Simulation summary

r²SCAN gives tetragonal Mg3NbPt4 [P4/mmm] a formation energy per atom of -0.85 eV per atom.
r²SCAN gives monoclinic Na2Zn3(SeO3)4 [C2/c] a density of states effective mass for electrons of 5.3 mₑ, an effective DOS N_c (T = 300 K) of 3e+20 cm⁻³, an energy separation to the next conduction band of 0.00 eV, a hole effective mass m_h* of 3.9 mₑ, a m*_DOS,h of 4.6 mₑ and a N_v at 300 K of 2.5e+20 cm⁻³.
r2SCAN+rVV10 shifted to the HSE06 gap gives orthorhombic K2CaCuCl5 [Cmc21] a refractive index in the long-wavelength limit of 1.68, an electronic contribution to the dielectric constant of 2.83, a n(589 nm) of 1.71, a zero-frequency electronic birefringence Δn(0) of 0.032, an optical birefringence at 589 nm of 0.038 and a V-number of 42.
r²SCAN predicts that hexagonal La2Mn3Cu9P7 [P-6] has a Bader partial charge averaged over La sites of 1.58 e, a Bader partial charge averaged over Mn sites of 0.99 e, a Bader partial charge averaged over Cu sites of 0.18 e and a Bader partial charge averaged over P sites of -1.10 e.
r²SCAN predicts that tetragonal Mg2Co5GaSi2 [P4/mbm] has a Bader partial charge averaged over Mg sites of 1.62 e, a Bader partial charge averaged over Co sites of -0.72 e, a Bader partial charge averaged over Ga sites of 0.06 e and a Bader partial charge averaged over Si sites of 0.15 e.
r²SCAN gives monoclinic Cs2Pt3O8 [C2/m] an electron occupation of the 5p subshell per cesium atom of 5.9, a band center ε_5p − E_F of occupied Cs states of -7.71 eV, an electron occupation of the 5d subshell per platinum atom of 7.5, a band center ε_5d − E_F of occupied Pt states of -4.48 eV, an electron occupation of the 2p subshell per oxygen atom of 4.8 and a band center ε_2p − E_F of occupied O states of -3.78 eV.
r2SCAN shifted to the HSE06 gap + SOC predicts that triclinic Pb3Si2B6O16 [P-1] has a refractive index at 589 nm in a direction 14° from the b axis of 1.91, a RI at 589 nm (47° from the c axis) of 1.93 and a principal refractive index at 589 nm (31° from a) of 1.94.
r2SCAN+rVV10 predicts that orthorhombic Ba2CeInS5 [Cmc21] has an average volume per atom of 27.3 Å³ per atom.
r²SCAN predicts that orthorhombic Y4InSnN [Cmcm] has an avg. Bader vol. (Y) of 17.4 Å3, an avg. Bader vol. (In) of 45.6 Å3, an avg. Bader vol. (Sn) of 46.2 Å3 and an avg. Bader vol. (N) of 15.7 Å3.
r²SCAN gives tetragonal Ti2Pt9Cu [P4/mmm] a DOS at E_F with SOC of 0.80 per eV per atom and an E_coh with spin-orbit coupling of 5.63 eV per atom.
r2SCAN+rVV10 predicts that tetragonal MgSe [I4/m] has an avg. Bader vol. (Mg) of 6.9 Å3 and an avg. Bader vol. (Se) of 48.5 Å3.
r²SCAN predicts that tetragonal HoVO4 [I41/a] has an electron effective mass in the ab plane of 2.3 mₑ and an electron effective mass m_e* along the c direction of 11 mₑ.
r²SCAN predicts that TaVO5 [P21/c] has an effective electron mass at 8° to the c direction of 0.67 mₑ, an electron effective mass at 8° from the normal to the bc plane of 0.75 mₑ and an effective mass of electrons along the crystallographic b axis of 1.1 mₑ.
r²SCAN gives hexagonal Y3Zr3CuTe2 [P-62m] an avg. Bader vol. (Y) of 17.9 Å3, an avg. Bader vol. (Zr) of 23.4 Å3, an avg. Bader vol. (Cu) of 24.3 Å3 and an avg. Bader vol. (Te) of 36.0 Å3.
r²SCAN gives orthorhombic PdGa6 [Cmcm] an average volume per atom of 17.6 Å³ per atom.
r²SCAN gives NiPtGe2 [P21/m] a worst-axis resistivity scaling figure of merit ρ_0 × λ of 17.9 ×10⁻¹⁶ Ω m².